Relaxed structures from a DFT study of an O vacancy near the interface of amorphous Al2O3 on amorphous SiO2

They can include metastable forms and reference structures, such as a clean host or a free molecule. Learned potentials proposed many of the starting structures, and made any amorphous part.

A reaction's end (Al52H2O147Si35, charge +2), relaxed in HSE06:
236
Lattice="11 0 0 0 11 0 0 0 24.3453" pbc="T T T"
Al 2.398 8.376 0.043
Al 5.401 1.016 0.093
Al 2.545 2.91 0.143
O 2.912 6.345 0.206
Si 7.146 7.404 0.251
O 4.191 8.734 0.347
O 1.093 1.962 0.389
Si 8.931 5.147 0.415
O 4.126 2.174 0.507
Al 6.045 4.813 0.592
O 2.325 10.274 0.616
Al 0.836 0.23 0.753
Al 10.569 2.808 0.86
O 9.536 1.509 1.214
O 7.694 4.346 1.173
O 6.1 6.536 1.199
Al 9.876 7.749 1.192
O 8.119 8.285 1.25
Al 3.813 10.06 1.556
O 5.149 0.204 1.711
O 9.585 6.026 1.653
O 1.904 7.974 1.713
O 2.693 3.698 1.788
Al 2.433 6.301 1.936
O 5.486 4.111 2.102
Al 4.225 2.939 2.175
O 10.964 3.527 2.437
O 0.618 10.884 2.52
Al 8.543 1.232 2.55
O 10.547 8.529 2.556
Al 7.45 9.071 2.814
Al 1.281 9.217 2.824
O 7.516 10.814 2.754
Al 5.489 6.75 2.924
Al 7.17 4.085 2.994
Al 10.375 5.135 2.978
O 1.254 5.514 2.986
O 5.866 8.422 3.026
O 7.129 2.25 3.085
Al 5.963 0.854 3.2
Al 1.581 3.668 3.204
O 3.747 6.401 3.185
O 3.089 9.907 3.155
O 4.451 1.993 3.648
O 8.789 4.335 3.749
Al 0.335 0.901 3.93
O 1.708 1.984 3.913
O 9.586 1.295 3.994
O 6.409 5.597 3.984
O 8.438 8.383 4.083
O 10.172 6.272 4.291
Al 10.234 7.998 4.272
O 2.812 4.043 4.502
O 0.989 8.591 4.484
Al 3.897 10.333 4.631
O 5.586 10.847 4.633
Al 3.093 5.737 4.75
Al 3.188 2.334 5.009
Al 9.157 5.208 5.312
Al 9.389 2.294 5.431
O 10.914 3.123 5.481
O 0.279 10.872 5.458
O 3.052 0.555 5.636
O 3.621 8.838 5.581
Al 6.23 5.948 5.787
Al 7.928 8.199 5.779
O 4.413 5.764 5.891
Al 1.942 8.324 5.884
O 1.973 6.583 5.972
Al 6.582 0.091 6.107
O 8.057 6.37 6.088
O 7.986 10.011 6.089
O 8.563 3.677 6.237
O 6.171 7.752 6.209
O 9.842 8.326 6.19
Al 9.725 10.345 6.383
O 6.704 1.733 6.472
Al 1.635 0.09 6.559
O 10.426 5.491 6.646
O 9.474 1.126 6.758
Al 4.816 8.628 6.828
O 3.501 3.004 6.894
Al 10.77 3.833 7.039
O 6.098 4.596 7.04
Al 7.154 3.209 7.166
O 5.592 10.172 7.193
O 1.799 9.457 7.333
Al 4.307 4.635 7.369
Al 9.778 6.857 7.547
Al 1.586 5.898 7.581
O 1.224 1.31 7.732
O 1.337 4.176 7.712
Al 2.239 2.744 8.178
O 10.102 10.304 8.152
Al 10.471 1.14 8.306
O 3.229 5.884 8.287
O 0.413 6.995 8.428
O 10.148 2.919 8.468
O 8.559 7.895 8.512
O 4.198 8.801 8.531
O 9.062 5.509 8.828
H 7.408 10.32 8.788
Al 5.676 9.886 8.918
O 7.398 3.33 8.971
Al 2.552 9.329 8.979
Al 8.844 9.532 9.067
O 4.485 4.086 9.227
Al 9.072 3.855 9.447
Al 7.96 6.588 9.573
O 5.229 0.368 9.748
O 1.983 2.68 9.947
Al 6.08 4.082 9.877
O 2.55 10.817 9.939
Al 3.414 5.318 10.051
O 6.42 5.806 10.063
O 10.818 0.825 10.152
Al 0.708 6.905 10.19
O 2.077 8.096 10.212
O 6.25 8.688 10.199
O 1.611 5.385 10.296
O 8.2 1.249 10.55
Al 6.487 1.192 10.736
H 6.945 9.123 10.72
O 9.091 9.868 10.74
Al 1.58 1.17 10.8
O 4.199 6.724 11.037
Si 9.482 0.394 11.066
O 9.592 4.093 11.061
Al 4.063 10.831 11.127
O 7.995 7.155 11.205
O 6.047 2.875 11.253
Al 6.027 7.185 11.319
O 10.519 7.489 11.261
Al 1.483 3.898 11.396
Si 3.092 7.869 11.545
O 3.869 9.221 11.736
O 3.276 4.17 11.766
O 5.753 0.195 12.012
O 3.03 0.892 12.1
O 0.823 2.279 12.142
Si 9.257 7.335 12.244
O 9.838 0.72 12.593
Si 9.19 4.44 12.589
O 7.565 4.33 12.693
O 0.875 4.887 12.725
O 2.138 7.276 12.674
Si 6.43 3.25 12.871
O 6.154 7.85 12.908
O 9.425 5.951 13.054
Si 10.637 1.972 13.277
O 8.733 8.448 13.287
Si 3.595 4.062 13.382
O 9.742 3.272 13.525
O 5.198 3.997 13.542
Si 6.081 0.405 13.606
O 6.848 1.856 13.575
Si 1.605 6.009 13.604
Si 3.184 1.094 13.746
Si 7.21 8.55 13.91
O 3.002 2.677 13.987
O 6.925 10.165 14.113
O 2.98 5.319 14.174
O 4.634 0.603 14.265
O 2.121 0.153 14.473
O 0.634 6.608 14.717
O 0.034 1.536 14.751
O 7.147 7.866 15.344
Si 1.017 0.579 15.595
Si 10.966 6.582 16.192
O 0.271 10.325 16.207
O 9.789 5.481 16.387
O 10.295 8.015 16.512
O 1.754 1.399 16.733
Si 6.9 7.892 16.938
O 1.167 6.286 17.206
O 5.416 7.335 17.23
Si 10.685 9.338 17.345
O 7.107 9.455 17.409
O 8.159 1.21 17.617
O 7.804 6.738 17.605
O 1.693 3.772 17.653
Si 8.858 5.53 17.733
O 8.21 4.029 17.902
O 3.207 8.317 17.926
Si 1.845 2.243 18.089
O 9.469 10.025 18.124
Si 1.883 5.266 18.214
O 3.446 5.691 18.212
Si 7.988 10.635 18.151
Si 4.234 7.113 18.278
O 0.723 8.955 18.499
Si 8.018 2.559 18.582
O 3.289 1.999 18.772
O 9.794 6.036 18.953
Si 2.23 8.993 19.01
O 0.741 1.717 19.17
O 6.534 2.345 19.226
O 2.647 10.515 19.214
O 7.319 10.846 19.618
O 1.167 5.296 19.673
O 9.065 2.486 19.836
O 4.742 7.234 19.828
Si 3.336 0.804 19.866
O 4.84 0.457 20.196
Si 6.334 1.024 20.162
Si 10.716 5.759 20.252
O 2.389 8.134 20.37
Si 0.806 1.392 20.775
O 2.394 1.241 21.134
O 9.8 4.726 21.081
Si 3.714 7.51 21.053
Si 9.61 3.161 21.214
O 10.994 0.095 21.264
O 0.01 6.883 21.336
O 0.088 2.596 21.567
O 6.596 1.428 21.679
O 3.418 6.196 21.933
O 4.358 8.614 22.04
O 9.909 8.981 22.138
O 8.589 2.876 22.433
Si 10.107 10.527 22.509
Si 0.011 7.878 22.589
O 8.682 0.264 22.666
Si 7.735 1.553 22.798
O 1.512 8.356 22.941
O 2.521 4.076 23.266
Si 3.467 5.365 23.307
Si 5.075 9.154 23.34
O 5.138 10.725 23.364
O 6.484 8.371 23.538
O 4.989 4.904 23.63
O 8.001 6.2 23.894
O 10.812 10.544 23.945
O 10.478 7.317 24.017
O 6.94 1.734 24.196
O 10.042 4.162 24.249

A reaction's end (Al52H2O147Si35, charge +2), relaxed in HSE06:
236
Lattice="11 0 0 0 11 0 0 0 24.3453" pbc="T T T"
Al 5.417 1.074 0.035
Al 2.49 2.863 0.082
O 3.815 9.022 0.217
O 0.928 2.063 0.308
Si 7.019 7.477 0.26
O 4.133 2.206 0.427
Si 8.797 5.238 0.393
O 3.061 6.131 0.355
Al 5.914 4.858 0.607
O 2.199 10.78 0.815
Al 10.496 2.923 0.878
Al 0.5 0.5 1.115
Al 9.841 7.829 1.138
O 7.583 4.429 1.165
O 5.998 6.581 1.21
O 8.061 8.341 1.214
O 9.745 1.427 1.415
O 9.5 6.107 1.611
O 1.745 8.239 1.558
Al 3.706 10.248 1.556
O 5.144 0.272 1.679
O 2.616 3.52 1.76
Al 2.371 6.582 1.85
Al 4.181 2.885 2.127
O 5.395 4.114 2.112
O 10.887 3.611 2.464
O 10.466 8.585 2.557
Al 8.548 1.207 2.66
O 0.498 0.017 2.846
O 1.219 5.613 2.8
Al 7.444 9.071 2.815
O 7.483 10.813 2.75
Al 10.351 5.248 2.9
Al 5.409 6.832 2.918
Al 1.195 9.361 2.886
O 7.104 2.266 3.001
Al 7.1 4.115 2.959
O 5.844 8.483 3.028
Al 1.569 3.763 3.125
Al 5.948 0.867 3.188
O 3.653 6.598 3.191
O 3.059 9.954 3.161
O 4.404 1.977 3.643
O 8.702 4.413 3.715
O 6.325 5.643 3.95
O 1.614 2.125 3.978
O 8.405 8.332 4.085
O 9.354 1.179 4.205
Al 0.175 1.127 4.309
O 10.191 6.266 4.298
Al 10.218 8.005 4.265
O 2.797 4.136 4.442
O 0.971 8.586 4.473
Al 3.865 10.383 4.628
Al 3.103 5.815 4.711
O 5.576 10.881 4.672
Al 3.116 2.382 4.973
Al 9.142 5.164 5.266
O 3.631 8.861 5.549
O 2.981 0.571 5.626
O 0.191 10.803 5.637
O 10.78 2.494 5.684
Al 6.197 5.934 5.736
Al 9.052 1.899 5.787
Al 7.945 8.143 5.78
O 4.391 5.811 5.898
O 1.943 6.578 5.916
Al 1.948 8.32 5.857
O 8.063 6.308 6.105
Al 6.658 10.989 6.085
O 7.125 1.667 6.242
O 6.185 7.724 6.189
O 9.861 8.218 6.196
O 8.041 9.909 6.153
O 8.67 3.624 6.324
Al 1.612 0.06 6.603
O 10.467 5.336 6.585
Al 9.792 10.09 6.674
O 3.483 2.97 6.834
Al 4.828 8.627 6.779
O 6.054 4.483 6.884
Al 10.662 3.615 6.992
Al 7.167 3.193 7.131
O 9.379 0.812 7.17
Al 4.268 4.592 7.304
O 1.809 9.413 7.305
O 5.701 10.126 7.262
Al 1.47 5.756 7.431
Al 9.706 6.691 7.517
O 1.265 4.026 7.604
O 1.272 1.217 7.858
Al 2.239 2.698 8.174
O 3.112 5.737 8.218
O 0.364 6.842 8.378
O 4.103 8.775 8.435
O 10.44 10.043 8.409
Al 10.543 1.029 8.491
O 10.12 2.846 8.528
O 8.77 7.921 8.53
H 7.679 10.36 8.451
O 8.808 5.509 8.713
O 7.336 3.22 8.918
Al 2.516 9.341 8.946
Al 5.634 9.61 8.962
O 4.481 4.006 9.148
H 7.716 10.408 9.197
Al 9.001 3.876 9.377
Al 7.693 6.764 9.394
O 6.35 8.172 9.639
Al 9.721 8.957 9.586
O 5.349 0.144 9.789
Al 6.051 3.99 9.874
O 2.025 2.656 9.963
Al 3.413 5.244 9.975
O 2.579 10.801 9.965
O 6.381 5.665 10.101
Al 0.743 6.806 10.094
O 2.028 8.073 10.144
O 10.857 0.811 10.293
O 1.613 5.32 10.304
O 8.211 1.221 10.643
Al 6.507 1.107 10.787
Al 1.634 1.157 10.852
O 4.146 6.666 10.934
O 10.411 7.682 10.886
O 9.156 9.89 10.908
O 9.603 4.078 10.971
O 7.985 7.091 11.1
Al 6.003 7.195 11.147
Al 4.087 10.785 11.143
Si 9.499 0.418 11.195
O 6.081 2.817 11.263
Al 1.549 3.857 11.412
Si 3.078 7.814 11.447
O 3.93 9.13 11.594
O 3.348 4.137 11.731
O 5.699 0.212 12.076
O 3.056 0.836 12.144
Si 9.21 7.369 12.081
O 0.892 2.279 12.184
Si 9.245 4.472 12.489
O 2.093 7.282 12.587
O 9.861 0.793 12.71
O 7.635 4.343 12.693
O 0.974 4.851 12.744
O 6.12 7.923 12.713
O 9.627 6.004 12.807
Si 6.503 3.249 12.862
O 8.711 8.398 13.209
Si 10.7 2.051 13.329
Si 3.676 4.083 13.348
O 9.826 3.374 13.49
O 5.274 4.009 13.524
Si 6.095 0.415 13.65
O 6.892 1.852 13.589
Si 1.673 6.011 13.585
Si 3.225 1.117 13.784
Si 7.16 8.529 13.781
O 3.072 2.71 13.975
O 3.09 5.377 14.11
O 6.938 10.142 14.084
O 4.665 0.625 14.344
O 2.14 0.216 14.527
O 0.717 6.613 14.705
O 0.113 1.689 14.82
O 7.011 7.741 15.162
Si 1.024 0.64 15.638
O 0.199 10.378 16.129
Si 0.042 6.558 16.178
O 9.855 5.457 16.315
O 10.417 8 16.537
Si 6.895 7.831 16.775
O 1.752 1.352 16.853
O 7.201 9.411 17.107
O 1.226 6.209 17.186
O 5.44 7.331 17.248
Si 10.736 9.375 17.314
O 7.83 6.688 17.415
O 8.188 1.18 17.551
Si 8.872 5.484 17.625
O 1.724 3.718 17.836
O 8.209 3.985 17.801
O 3.265 8.36 17.952
Si 7.983 10.568 17.971
O 9.472 9.982 18.089
Si 1.901 2.177 18.218
O 3.475 5.699 18.238
Si 1.92 5.256 18.271
Si 4.263 7.127 18.311
Si 8.111 2.523 18.534
O 0.834 9.17 18.456
O 3.374 1.936 18.835
O 9.763 5.997 18.876
Si 2.304 9.032 19.06
O 0.852 1.583 19.323
O 7.143 10.645 19.341
O 6.733 2.267 19.37
O 2.849 10.469 19.487
O 9.27 2.539 19.682
O 1.163 5.406 19.7
O 4.742 7.225 19.868
Si 3.454 0.848 20.034
Si 6.497 0.868 20.175
Si 10.677 5.831 20.2
O 2.34 8.038 20.332
O 4.952 0.648 20.472
Si 0.928 1.411 20.951
Si 9.646 3.198 21.124
O 9.851 4.767 21.071
Si 3.68 7.505 21.077
O 10.813 7.062 21.207
O 2.524 1.374 21.277
O 0.303 0.09 21.638
O 7.173 0.799 21.613
O 0.076 2.606 21.6
O 4.288 8.719 21.95
O 3.393 6.242 22.013
O 8.481 2.933 22.211
O 9.816 9.133 22.288
Si 10.905 7.93 22.545
Si 7.912 1.545 22.805
Si 10.313 10.561 22.804
O 1.401 8.469 22.858
O 9.171 0.609 23.18
O 2.524 4.043 23.213
Si 3.478 5.331 23.347
Si 4.87 9.268 23.311
O 5.082 10.831 23.283
O 5.03 4.852 23.53
O 6.245 8.454 23.648
O 7.889 6.3 23.872
O 10.419 7.299 23.961
O 6.957 1.782 24.081
O 9.841 4.171 24.234
Al 1.879 9.175 24.341
O 0.019 10.247 24.278
